Computed values

With DFT (PBEsol), we obtain for Pt3Pd3GeSi2 in Amm2 (-1.2% biaxial strain parallel to (001)) a density of states within about 0.2 eV of the Fermi level of 0.200 states/eV per atom, an energy relative to the unstrained cell of 1.385 meV/atom and a mean in-plane stress, positive in tension of -1.165 GPa. Calculations on Ga2AsSb in R3m (under uniaxial strain of +4.5% in the [0001] direction) with r2SCAN meta-GGA yield a density of states within about 0.2 eV of the Fermi level of 0.022 states/eV per atom, an energy relative to the unstrained cell of 18.58 meV/atom and a uniaxial stress, positive in tension of 5.003 GPa. Calculations on Ta2Nb2AsP3 in Pmm2 (under uniaxial strain of -1.2% in the [100] direction) with DFT (PBEsol) (remark: doubtful: the k-mesh, or the interpolation on it, may be too coarse) yield a density of states within about 0.2 eV of the Fermi level of 0.119 states/eV per atom. Calculations on Ti3PtSi4 in Pm with r2SCAN meta-GGA yield a density of states within about 0.2 eV of the Fermi level of 0.570 states/eV per atom.